Calculated properties

YAsO3 [R3m] was studied in PBEsol, where its elastic Debye temperature equals 297.1 K. Within HSE06, half-Heusler ScAuSn [F-43m] is found to have a calculated band gap of 0.3 eV. ordered PbGe0.5Sn0.5 [P-4m2] was studied in PET-OMAD-S (machine-learned potential), where its shear modulus (Hill average) equals 14.20 GPa, its Young's modulus (Hill average) equals 37.87 GPa, its elastic constant C11 equals 60.04 GPa, its elastic constant C12 equals 22.43 GPa, its elastic constant C13 equals 31.31 GPa and its elastic constant C33 equals 50.44 GPa. LiAgMoO4 [I-4] was studied in PBEsol, where its lowest optical phonon at the zone centre (negative if imaginary) equals 67.40 cm⁻¹, its mean electronic relative permittivity equals 3.673, its long-wavelength refractive index (mean over directions) equals 1.917 and its birefringence (extraordinary less ordinary index) equals 0.142. Within PBEsol, Mg6PtIn2 [P-62m] is found to have a bulk modulus of 49 GPa. Sr3PbSe4 [P4/mmm] was studied in PBEsol (remark: without LO-TO splitting), where its highest zone-center phonon equals 156 cm⁻¹. Within PBEsol+D3, Al3NP2 [Imm2] (at 10 GPa) is found to have a volume of 15 Å³ per atom. Within MACE-MPA-0 (machine-learned potential), ZrMoAl6 [P4/mmm] is found to have a volume of 16 Å³ per atom.